According to r2SCAN, V3C2 (Cmcm, No. 63) has an atomic volume of 9.7 A^3/atom. At the r²SCAN+D3(BJ)-ATM level, TaVGe (Pnma, No. 62) shows an atomic volume of 15.0 A^3/atom. According to r2SCAN, MoMnFeGa (F-43m) has an atomic volume of 12.3 A^3/atom. At the MACE-MPA-0 (machine-learned potential) level, In5As3Sb2 (C2/m) shows an atomic volume of 25.5 A^3/atom. At the optB88-vdW level, In3GaP4 (Pm-3m, No. 221) shows an atomic volume of 21.1 A^3/atom. According to HSE06, Cs4Ag2PAs (Amm2, No. 38) has an atomic volume of 36.7 A^3/atom. At the LDA level, La2Fe2CoPtB4 (C222, No. 21) shows an atomic volume of 13.4 A^3/atom. According to rev-vdW-DF2, NbW3S8 (R-3m, No. 166) has an atomic volume of 18.3 A^3/atom. At the SG4 level, CdNbVO6 (Amm2, No. 38) shows an atomic volume of 18.6 A^3/atom. According to MACE-MPA-0 (machine-learned potential), CsRb2MgBr5 (Immm) has an atomic volume of 39.2 A^3/atom. According to r2SCAN, TlAlPo2 (I4/mcm) has an atomic volume of 34.0 A^3/atom. According to PBEsol, WTiSi2 (Pmn2_1, No. 31) has an atomic volume of 14.2 A^3/atom. According to PBEsol, MgCd2 (Fmmm, No. 69) has an atomic volume of 20.7 A^3/atom. According to SOGGA11, Ba6Se4S (C2/m, No. 12) has an atomic volume of 39.5 A^3/atom. According to PET-MAD-S 1.6 (machine-learned potential), Mg2Sc3Zr (P4/mmm, No. 123) has an atomic volume of 23.9 A^3/atom. According to SevenNet-0 (machine-learned potential), TaTi3Ru4 (Im-3m, No. 229) has an atomic volume of 15.1 A^3/atom. According to PBEsol, TlCuTiSe3 (P2_1/m, No. 11) has an atomic volume of 22.0 A^3/atom. At the MACE-MPA-0 (machine-learned potential) level, HfZr3N (Pm-3m, No. 221) shows an atomic volume of 18.8 A^3/atom. At the PBEsol level, Cu2HgPbS3Se (Cm) shows an atomic volume of 22.5 A^3/atom. At the r2SCAN level, MgCd3Te4 (P-43m) shows an atomic volume of 34.9 A^3/atom. At the vdW-DF-cx level, RbLi2BiCl6 (R-3) shows an atomic volume of 29.4 A^3/atom. According to PBEsol, rock-salt AlP has an atomic volume of 16.0 A^3/atom. At the r2SCAN level, WCr (Imma) shows an atomic volume of 13.7 A^3/atom. According to AM05, GeTe2 (P4_12_12, No. 92) has an atomic volume of 33.3 A^3/atom. At the PBEsol level, Sr4Hf2Ti2O11 (Pm, No. 6) shows an atomic volume of 13.3 A^3/atom. At the r2SCAN level, Sr4BiSbBr2 (P2_1/m, No. 11) shows an atomic volume of 37.5 A^3/atom. At the r2SCAN level, Mg4CdBeS3Te3 (Cm, No. 8) shows an atomic volume of 26.2 A^3/atom. According to LDA, Ba4Pb2Bi5 (P2/m, No. 10) has an atomic volume of 36.6 A^3/atom. According to MACE-MPA-0 (machine-learned potential), ScZrFeGe2 (C2/m, No. 12) has an atomic volume of 17.1 A^3/atom. According to r2SCAN, Pt5In3 (Pbam, No. 55) has an atomic volume of 16.9 A^3/atom. According to r2SCAN, Y4Ni6TlInGe8 (I-42m, No. 121) has an atomic volume of 17.3 A^3/atom. According to r²SCAN+D3(BJ), Ti2F3I3 (Amm2, No. 38) has an atomic volume of 27.5 A^3/atom.